Calculated properties

neutral S atom interacting with a neutral Pd atom in vacuum, most stable electronic state found / scalar-relativistic r²SCAN / energy of the next electron configuration found above the lowest at 2 Å separation: 0.54 eV
an isolated pair of neutral Tc and Os atoms, lowest electronic state found / scalar-relativistic r²SCAN / energy of the next electron configuration found above the lowest at 0.35 Å separation: 0.68 eV / energy of the next electron configuration found above the lowest at 0.4 Å separation: 0.10 eV / energy of the next electron configuration found above the lowest at 0.45 Å separation: 0.15 eV / energy of the next electron configuration found above the lowest at 0.5 Å separation: 0.89 eV / energy of the next electron configuration found above the lowest at 0.6 Å separation: 0.28 eV / energy of the next electron configuration found above the lowest at 0.7 Å separation: 0.28 eV
an isolated pair of neutral Ti and Hf atoms, lowest electronic state found / scalar-relativistic r²SCAN / energy of the next electron configuration found above the lowest at 1.5 Å separation: 0.45 eV / energy of the next electron configuration found above the lowest at 1.6 Å separation: 0.28 eV
neutral Ar atom interacting with a neutral Br atom in vacuum, most stable electronic state found / scalar-relativistic r²SCAN / energy of the next electron configuration found above the lowest at 0.8 Å separation: 0.86 eV / energy of the next electron configuration found above the lowest at 1 Å separation: 0.43 eV / energy of the next electron configuration found above the lowest at 1.1 Å separation: 0.55 eV / energy of the next electron configuration found above the lowest at 1.2 Å separation: 0.94 eV / energy of the next electron configuration found above the lowest at 2.6 Å separation: 0.77 eV / energy of the next electron configuration found above the lowest at 2.8 Å separation: 0.45 eV